DFT results

| compound | space group | case | experimental value | functional | remark | result |
|---|---|---|---|---|---|---|
| HfSSe | P3m1, no. 156 | under biaxial strain of -2.4% in the (0001) plane | - | PET-OMat-S+D3(BJ) (machine-learned potential) | - | lowest zone-center optical phonon frequency (negative if imaginary) 22.97 1/cm |
| Cd2NH | R-3m | - | - | rSCAN | - | computed band gap 0.0 eV |
| MnSnBr6 | R-3, no. 148 | - | - | HISS | - | magnetic moment per atom 0.0 μB/atom |
| Fe3Al2Si | P-3m1, no. 164 | - | - | LDA (VWN) | - | magnetic moment per atom 0.0 μB/atom |
| EuSc2O4I | P4/mmm | - | - | MACE-MPA-0 (machine-learned potential) | - | V/N 17 Å3/atom |
| CsAlBiH | P3m1, no. 156 | - | - | PET-MAD-S 1.6 (machine-learned potential) | - | bulk elastic modulus 25 GPa |
| CdB2O4 | Cccm, no. 66 | - | - | B3LYP | - | V/N 10 Å3/atom |
| Ba3Ca3BiSb2H3 | R32, no. 155 | - | - | AM05 | - | formation enthalpy -0.8 eV/atom |
| GaAl2As3 | P3m1, no. 156 | under biaxial strain of +0.8% in the (11-20) plane | - | hybrid DFT (HSE06) | - | computed minimum direct energy gap 1.866 eV |
| In2OTe2 | I41md, no. 109 | - | - | DFT (r2SCAN) | - | computed band gap 0.8 eV |
| YCuZnAl2 | I4mm, no. 107 | - | - | MACE-MPA-0 (machine-learned potential) | - | V/N 18 Å3/atom |
| Li3GdAs2 | P-3m1 | - | - | r2SCAN+SOC | - | largest on-site spin moment 6.785 μB; maximum magnitude of the site-projected orbital moment 0.001 μB |
| HfTaPd10 | C2/m, no. 12 | - | - | DFT (PBEsol) | - | V/N 15 Å3/atom |
| NaSe3 | Imm2, no. 44 | - | - | MS0 | doubtful: it includes the strain energy of another functional's geometry | formation enthalpy -0.4 eV/atom |
| Ta3MoSi2 | Cmmm, no. 65 | - | - | PET-OMAD-S (machine-learned potential) | - | bulk elastic modulus 207 GPa |
| Cs2Pt3Se4 | Fmmm, no. 69 | - | - | hybrid DFT (HSE06) | - | volumetric mass density 7.022 g/cm3; mean NN distance 2.769 angstrom; lattice parameter along the a axis 6.688 angstrom; b-axis lattice constant 11.40 angstrom; lattice constant c 14.48 angstrom; average distance d_avg from Cs to the 15 nearest atoms 3.950 angstrom |
| GeO2 | I4/m | - | GeO2 (phase not stated): formation enthalpy = -131.7 kcal/mol, or -1.904 eV/atom (298 K) | hybrid DFT (HSE06) | doubtful: it includes the strain energy of another functional's geometry | formation enthalpy -1.6 eV/atom |
| Hf2VS3Te3 | P3m1, no. 156 | keeping the Hf2NbS3Te3 lattice | - | rVV10 | - | mean NN distance 2.669 angstrom; ⟨d⟩ from the V site to its 3 NNs 2.396 angstrom |
| BaLaV2O5 | P4/mmm, no. 123 | - | - | MACE-MPA-0 (machine-learned potential) | - | lowest zone-center optical phonon frequency (negative if imaginary) 56.92 1/cm |
| Ta8NiSi3 | P422, no. 89 | - | - | DFT (PBEsol) | without LO-TO splitting | highest Γ-point phonon frequency 450 1/cm |
| Sr2PtAl | R3m | - | - | PET-OMat-S (machine-learned potential) | - | V/N 35 Å3/atom |
| PtPd2Tl | C2/m, no. 12 | - | - | HSE12s | - | electronic density of states near the Fermi level (within about 0.4 eV) 0.517 states/eV per atom |
| Pd3Cu2Ge | Cmmm, no. 65 | - | - | DFT (r2SCAN) | - | lowest zone-center optical phonon frequency (negative if imaginary) 85.53 1/cm |
| Sn2Pb3Se2Te3 | R3m | - | - | SCAN0 | - | computed band gap 1.2 eV |
| Sc5N4 | R-3m, no. 166 | - | - | rVV10 | without LO-TO splitting | highest Γ-point phonon frequency 580 1/cm |
| ordered Mg0.25Hg0.75Se | P-43m, no. 215 | - | - | DFT (PBEsol) | - | polycrystalline longitudinal elastic wave velocity v_l 3.150 km/s; aggregate shear-wave velocity V_S 1.423 km/s; Debye temperature derived from elastic moduli 156.8 K |
| Ga2AlBP4 | Amm2, no. 38 | uniaxially strained by -3% along [010] | - | MACE-MPA-0 (machine-learned potential) | - | strain energy E_s 6.856 meV/atom; uniaxial stress σ (positive in tension) -3.956 GPa |
| hexagonal CdSe | - | under biaxial strain of -1.5% in the (11-20) plane | unstrained CdSe (P63mc): electron mobility = 650 cm²/(V s) (298 K), hole mobility = 50 cm²/(V s) (300 K) | PBEsol on HSE06 bands+SOC | - | direction-averaged μ_e at 300 K 731.8 cm²/Vs; directionally averaged electron mobility in the plane of the applied strain at T = 300 K 723.9 cm²/Vs; out-of-plane electron mobility at 300 K under in-plane strain 747.4 cm²/Vs; hole mobility μ_h at 300 K (averaged over directions) 46.81 cm²/Vs; 300 K average hole mobility in the plane of the applied strain 53.49 cm²/Vs; μ_p normal to the strained plane at 300 K 33.45 cm²/Vs |
| RbC2N2Br | C2/m, no. 12 | under biaxial strain of -0.75% in the (001) plane | - | DFT (PBEsol) | - | lowest zone-center optical phonon frequency (negative if imaginary) -94.36 1/cm; average high-frequency dielectric constant 2.281; directionally averaged long-wavelength refractive index 1.510 |
| Hf2NbVN2 | Pm, no. 6 | - | - | DFT (PBEsol) | - | formation enthalpy -1.2 eV/atom |
| IrPtAl2 | Cmmm, no. 65 | - | - | HSEsol | - | computed band gap 0.0 eV |
| ordered GeS0.5Te0.5Se | Cm, no. 8 | - | - | rVV10 | doubtful: the gap is so narrow that the bands may be inverted | conduction-band effective mass 0.41 m₀ |